{"formula": "BeTe", "sg": "F-43m", "xc": "r²SCAN+rVV10", "ρ_calc [g/cm3]": 5.03, "formation energy ΔEcp relative to the most competing phases [meV/atom]": -460, "atomisation energy per atom [eV/atom]": 3.64, "expt.": "density 5.09 g/cm³ (zincblende, calculated density), cohesive energy 661 kJ/mol (heats of formation)"}
{"formula": "Li3Zn2F7", "sg": "Cmc21, no. 36", "xc": "r2SCAN", "ρ_calc [g/cm3]": 3.90, "formation energy ΔEcp relative to the most competing phases [meV/atom]": 30, "atomisation energy per atom [eV/atom]": 4.00}
{"formula": "GaGe2Sb", "sg": "I-42d", "xc": "r2SCAN", "ρ_calc [g/cm3]": 5.37, "formation energy ΔEcp relative to the most competing phases [meV/atom]": 111, "atomisation energy per atom [eV/atom]": 3.29, "density of states at the Fermi energy [per eV per atom]": 0.00}
{"formula": "Li2IrGa", "sg": "F-43m, no. 216", "xc": "r2SCAN", "ρ_calc [g/cm3]": 8.74, "formation energy ΔEcp relative to the most competing phases [meV/atom]": -8, "atomisation energy per atom [eV/atom]": 3.73, "density of states at the Fermi energy [per eV per atom]": 0.27}
{"formula": "BaY2O2", "sg": "I4/mmm", "xc": "r2SCAN", "ρ_calc [g/cm3]": 3.95, "formation energy ΔEcp relative to the most competing phases [meV/atom]": 75, "atomisation energy per atom [eV/atom]": 5.70, "density of states at the Fermi energy [per eV per atom]": 0.43}
{"formula": "BaCa5O6", "sg": "C2/m, no. 12", "xc": "r2SCAN", "ρ_calc [g/cm3]": 3.99, "formation energy ΔEcp relative to the most competing phases [meV/atom]": 72, "atomisation energy per atom [eV/atom]": 5.53}
{"formula": "Nb3Mo2", "sg": "I4/mmm, no. 139", "xc": "r²SCAN+rVV10", "ρ_calc [g/cm3]": 9.30, "formation energy ΔEcp relative to the most competing phases [meV/atom]": -1, "atomisation energy per atom [eV/atom]": 6.58, "density of states at the Fermi energy [per eV per atom]": 0.62}
{"formula": "NaRa3Ti5Ta3O21", "sg": "Cmc21", "xc": "r2SCAN", "ρ_calc [g/cm3]": 7.01, "formation energy ΔEcp relative to the most competing phases [meV/atom]": 19, "atomisation energy per atom [eV/atom]": 6.65}